Simulation summary

| compound | case | theory | remark | thermochemical reaction threshold ΔE(0 K) [eV] |
|---|---|---|---|---|
| the gas-phase dissociative ionization e⁻ + MoO2Br → MoO2⁺ + Br + 2 e⁻ | - | CCSD(T)//ωB97X-D3(BJ) | not checked against measurements; some of this molecule's thresholds have a large triples correction | 12.44 |
| dissociative ionization of gaseous TiFCl₃ into TiCl₃ + F⁺ + 2 e⁻ by electron impact | - | ωB97M-V//ωB97X-D3(BJ) | not checked against measurements | 22.69 |
| gas-phase dissociative ionization e⁻ + AlCl2(NMe3) → AlCl2⁺ + NMe3 + 2 e⁻ | - | ωB97M-V//ωB97X-D3(BJ) | not checked against measurements | 9.10 |
| dissociative electron attachment to gas-phase Ge(OH) giving OH⁻ and Ge | - | PBE0-D3(BJ)//ωB97X-D3(BJ) | not checked against measurements; an atom's spin-orbit lowering may be too small | 2.56 |
| the gas-phase dissociative ionization e⁻ + TaCl(OH) → Ta(OH)⁺ + Cl + 2 e⁻ | - | r²SCAN-D4//ωB97X-D3(BJ) | not checked against measurements; a ground state's spin is unsure | 12.10 |
| gas-phase ion-pair formation e⁻ + SeMe(SiH3) → SeMe⁻ + SiH3⁺ + e⁻ | - | PBE0-D3(BJ)//ωB97X-D3(BJ) | not checked against measurements | 9.65 |
| gas-phase ion-pair formation e⁻ + Zr(NCO)(OMe)3 → Zr(NCO)(OMe)2⁺ + OCH3⁻ + e⁻ | - | ωB97M-V//ωB97X-D3(BJ) | not checked against measurements | 9.79 |
| gas-phase negative ion formation via e⁻ + HfH₄ → HfH₃⁻ + H | - | ωB97M-V//ωB97X-D3(BJ) | not checked against measurements; a ground state's spin is unsure | 2.95 |
| gas-phase ion-pair formation e⁻ + BMe(NEt2) → BMe⁺ + NEt2⁻ + e⁻ | - | r²SCAN-D4//ωB97X-D3(BJ) | not checked against measurements | 12.03 |
| gas-phase electron-impact dissociative ionization e + TeI₃ → TeI₂⁺ + I + 2e | - | B2GP-PLYP-D3(BJ)//ωB97X-D3(BJ) | not checked against measurements | 8.77 |
| gas-phase dissociative ionization e⁻ + SiMe2Et → SiMeEt + CH3⁺ + 2 e⁻ | - | B2GP-PLYP-D3(BJ)//ωB97X-D3(BJ) | not checked against measurements | 12.45 |
| appearance of Se⁺ from gas-phase SeH under electron impact (co-products: H + 2 e⁻) | - | CCSD(T)//ωB97X-D3(BJ) | not checked against measurements | 12.76 |
| gas-phase dissociative electron attachment e⁻ + Si(OMe)3(OEt) → Si(OMe)3⁻ + OEt | - | r²SCAN-D4//ωB97X-D3(BJ) | not checked against measurements; a structure keeps a stray imaginary mode | 3.72 |
| gas-phase DEA channel Mo(C₆H₆) + e⁻ → Mo⁻ + C₆H₆ | - | CCSD(T)//ωB97X-D3(BJ) | not checked against measurements; some of this molecule's thresholds have a large triples correction | 0.61 |
| electron-impact dissociative attachment of CoH₂ gas forming CoH and H⁻ | - | r²SCAN-D4//ωB97X-D3(BJ) | not checked against measurements | 1.58 |
| gas-phase dissociative ionization e⁻ + Sn(OtBu)3 → Sn(OtBu)2 + OtBu⁺ (rearranged) + 2 e⁻ | - | ωB97M-V//ωB97X-D3(BJ) | not checked against measurements | 7.30 |
| gas-phase H⁺ formation via e⁻ + CH₂FCH=CH₂ → H⁺ + CHFCHCH₂ + 2e⁻ | parent molecule: 3-fluoropropene | B2GP-PLYP-D3(BJ)//ωB97X-D3(BJ) | this method's mean absolute error is over its lab check's limit | 17.08 |
| electron-impact dissociative attachment of GeHCl gas forming GeH and Cl⁻ | - | ωB97M-V//ωB97X-D3(BJ) | not checked against measurements | 0.45 |
| gas-phase dissociative ionization e⁻ + Mo(dmae) → Mo⁺ + dmae + 2 e⁻ | dmae: 2-dimethylaminoethoxo | r²SCAN-D4//ωB97X-D3(BJ) | not checked against measurements | 10.47 |
| gas-phase negative ion formation via e⁻ + WCl₅(OH) → WCl₄(OH)⁻ + Cl | - | ωB97M-V//ωB97X-D3(BJ) | not checked against measurements; far from the other functionals | -1.39 |
| gas-phase dissociative ionization e⁻ + SnCl3(NEt2) → SnCl3⁺ + NEt2 + 2 e⁻ | - | r²SCAN-D4//ωB97X-D3(BJ) | not checked against measurements | 10.99 |
| gas-phase negative ion formation via e⁻ + SO₂Br → SOBr⁻ + O | - | CCSD(T)//ωB97X-D3(BJ) | not checked against measurements; a ground state's spin is unsure | 1.63 |
| gas-phase electron-impact dissociative ionization MoCl₅(SH) + e⁻ → SH⁺ + MoCl₅ + 2e⁻ | - | ωB97M-V//ωB97X-D3(BJ) | not checked against measurements | 10.83 |
| electron-induced heterolytic cleavage NiCl₂ → NiCl⁺ + Cl⁻ in the gas phase | - | CCSD(T)//ωB97X-D3(BJ) | not checked against measurements | 9.57 |
| reaction C₆F₁₄(g) + e⁻ → CF₃CF₂CFCF₂CF₂CF₃⁺(g, rearranged) + F⁻(g) + e⁻ | parent molecule: perfluorohexane | ωB97M-V//ωB97X-D3(BJ) | not checked against measurements | 10.72 |
| the gas-phase dissociative ionization e⁻ + Si(SiH3)Cl3 → SiCl3⁺ + SiH3 + 2 e⁻ | - | PBE0-D3(BJ)//ωB97X-D3(BJ) | not checked against measurements | 11.15 |
| gas-phase ion-pair formation e⁻ + SiI(NMe2)3 → Si(NMe2)3⁺ + I⁻ + e⁻ | - | r²SCAN-D4//ωB97X-D3(BJ) | not checked against measurements | 5.45 |
| dissociative ionization of gaseous (CF₃)₂CHOH into (CF₃)₂COH + H⁺ + 2 e⁻ by electron impact | parent molecule: hexafluoroisopropanol | ωB97M-V//ωB97X-D3(BJ) | - | 17.49 |
| gas-phase electron-impact dissociative ionization Cr(PF₃)₂ + e⁻ → PF₃⁺ + Cr(PF₃) + 2e⁻ | - | r²SCAN-D4//ωB97X-D3(BJ) | not checked against measurements | 11.49 |
| the gas-phase dissociative electron attachment e⁻ + Bi(OMe)3 → Bi(OMe)2 + OCH3⁻ | - | r²SCAN-D4//ωB97X-D3(BJ) | not checked against measurements | 1.22 |
| gas-phase negative ion formation via e⁻ + InHCl → InH⁻ + Cl | - | r²SCAN-D4//ωB97X-D3(BJ) | not checked against measurements | 2.48 |
| gas-phase dissociative electron attachment e⁻ + TiCpBr → TiBr⁻ + Cp | - | CCSD(T)//ωB97X-D3(BJ) | not checked against measurements | 3.56 |